Calculations on a defect pair of a C interstitial and C on the Si site in 4H-silicon carbide (P6₃mc) (4H polytype, charge -1, spin 1/2, on the quasi-cubic site of Si, about Cs symmetry, nucleus: C with 1 C at 1.58 Å and 3 Si at 1.84 to 1.94 Å, 2.4 Å from the atom with the most spin, mean of 2 alike) with r²SCAN on HSE06 geometries (remark: in a test radical the isotropic part was over 25% off the all-electron value) yield an A_iso(¹³C) of 48.5 MHz and an axial component b of the carbon-13 hyperfine tensor (A∥ = a + 2b) of 4.08 MHz.
Calculations on a defect pair of B on a lattice site and Al on a lattice site in diamond (carbon) (charge +1, spin 1/2, about Cs symmetry, nucleus: C with 3 C at 1.50 Å and 1 Al at 1.84 Å, with the most spin) with DD-PBE0 on HSE06 geometries (remark: probably depends on the cell's size) yield an A_iso(¹³C) of 25.5 MHz, an axial component b of the carbon-13 hyperfine tensor (A∥ = a + 2b) of 26.6 MHz and a net unpaired spin inside the atomic Voronoi polyhedron of 0.213 electrons.